DFT results

compound, symmetry, system, method, remark, result, lab value
TiTaN, P3m1, "point defect C_N, 1 in 9", DFT-PBEsol, -, electronic density of states near the Fermi level (within about 0.4 eV) 0.400 states/eV per atom, -
RbLiAg2Br4, I222, "neutral Ag vacancy, 32-atom cell, from the pure elements", DFT-r2SCAN, -, formation enthalpy 0.94 eV, -
PdNi3, R-3m, "(10-10) surface plane, 4.4 Å film", DFT-HSE06, -, magnetic moment 0.80 μ_B/atom, -
Ti4Co7Ge6, Im-3m, "point defect Sn_Ge, 1 in 12", PET-OMat-S (machine-learned potential), -, energy of substitution 1.02 eV, -
CaF2, Fm-3m, "point defect W_Ca, 1 in 8", GW (G0W0 from r2SCAN), -, calculated widest band gap in the vicinity of the Fermi level 4.684 eV; calculated E_LUMO − E_HOMO 3.258 eV, "undoped CaF2 (fluorite, Fm-3m): band gap 12.0 eV"
L21 HoCu2In, -, -, DFT-PBEsol, -, magnetic moment 0.92 μ_B/atom, -
Hf2TiSe6, -, "vanadium-for-titanium substitution in a sheet, 1 in 4", HSE12s, -, work function φ 6.32 eV, -
YPdAl5, P4/mmm, "Zn substituting for Pd, 1 in 4", DFT-PBEsol, -, energy of substitution 2.60 eV, -
CoNi13Ge2, P-6m2, -, DFT-r2SCAN, -, electronic density of states near the Fermi level (within about 0.4 eV) 1.025 states/eV per atom; spin polarisation of the electronic states near the Fermi level -62.10 %; maximum site-projected spin moment 2.118 μ_B, -
In4GaB2As7, Imm2, "neutral point defect V_B, 28-atom cell", DFT-r2SCAN, -, average outward relaxation of the first-neighbor shell around the defect -0.213 angstrom; maximum host-atom displacement Δr_max 1.731 angstrom, -
L-Mg2NF, -, "(110) surface plane, 5.9 Å film", DFT-r2SCAN, -, E_vac − E_CBM 2.83 eV, -
ordered In0.5Ga0.5P0.25Sb0.75, Amm2, -, DFT-r2SCAN, -, cell parameter a 4.348 angstrom; b lattice parameter 8.762 angstrom; cell parameter along the c axis 12.42 angstrom; density 5.370 g/cm3; average distance from each atom to its closest neighbor 2.592 angstrom; mean bond length at the In site for 4-fold coordination 2.745 angstrom, -
Sn3S5Se, P31m, "two-dimensional crystal, 1 layer", r2SCAN+D3(BJ), -, average electron effective mass 0.37 mₑ, -
CuTi2O5, C2/c, "neutral point defect V_Cu, 32-atom cell, from the pure elements", vdW-DF-cx, doubtful: it includes the strain energy of another functional's geometry, formation enthalpy 1.90 eV, -
Co3Ni2Cu5, P3m1, "point defect Pd_Cu (site 2 of 5), 5% Pd", DFT-r2SCAN, "doubtful: differences from other cells or methods may come from unequal k-meshes, smearings or other settings", spin polarisation of the electronic states near the Fermi level -52.91 %; total spin moment ms of the cell 26.64 μ_B, -
Cr6FeCoB4, Amm2, -, MACE-MPA-0 (machine-learned potential), -, K0 223 GPa, -